DFT results

## Ir2Zn3Sn5 in C2/c, compare: mixture
PBEsol results
Eg (PBEsol): 0.00 eV

## w-boron nitride in No. 186, compare: structure
PBEsol results
Eg (PBEsol): 4.96 eV
expt.: BN (hexagonal, P63/mmc): band gap 6.4 eV (approximate)

## iron diboride in No. 59, compare: mixture
PBEsol results
Eg (PBEsol): 0.00 eV

## YPt7Al4 in I4/mmm, compare: mixture
PBEsol results
Eg (PBEsol): 0.00 eV

## Os₃CuAl₆ in No. 123, compare: mixture
PBEsol results
Eg (PBEsol): 0.00 eV